DFT (r2SCAN) run on YPd₂In₃ (space group Immm) finished: color coordinate L* = 83, CIELAB a* = 1, b* coordinate in CIELAB colour space = 6, C* = 6
DFT (r2SCAN) run on Mg₇Bi (space group P6̄m2) finished: color coordinate L* = 93, CIELAB a* = -1, b* coordinate in CIELAB colour space = 0.00, C* = 1
DFT (r2SCAN) run on TaRh₅Ga₄ (space group P4/mmm) finished: color coordinate L* = 76, CIELAB a* = 0.00, b* coordinate in CIELAB colour space = 3, C* = 3
DFT (r2SCAN) run on Mg₃PdGa (space group Pmmn) finished: color coordinate L* = 87, CIELAB a* = 0.00, b* coordinate in CIELAB colour space = -2, C* = 2
DFT (r2SCAN) run on La₂NiAgZn (space group P2₁/m) finished: color coordinate L* = 81, CIELAB a* = -1, b* coordinate in CIELAB colour space = 5, C* = 5
DFT (r2SCAN) run on MgZr₃Cu₄ (space group I4/mmm) finished: color coordinate L* = 73, CIELAB a* = 1, b* coordinate in CIELAB colour space = 2, C* = 2
DFT (r2SCAN) run on La2Co (space group C2/m) finished: color coordinate L* = 80, CIELAB a* = 0.00, b* coordinate in CIELAB colour space = 0.00, C* = 0.00
DFT (r2SCAN) run on Pd₆As (space group P4/mmm) finished: color coordinate L* = 80, CIELAB a* = 2, b* coordinate in CIELAB colour space = 2, C* = 3
DFT (r2SCAN) run on MgIrSb (space group F4̄3m) finished: color coordinate L* = 74, CIELAB a* = -2, b* coordinate in CIELAB colour space = -3, C* = 4
r2SCAN+rVV10 run on CuNb₄C₂S₄ (space group P3m1) finished: color coordinate L* = 68, CIELAB a* = 2, b* coordinate in CIELAB colour space = -4, C* = 4
DFT (r2SCAN) run on Ni₂Al (space group Pnma) finished: color coordinate L* = 80, CIELAB a* = 1, b* coordinate in CIELAB colour space = 7, C* = 8
DFT (r2SCAN) run on Y₃WB₇ (space group Cmcm) finished: color coordinate L* = 71, CIELAB a* = -1, b* coordinate in CIELAB colour space = 2, C* = 2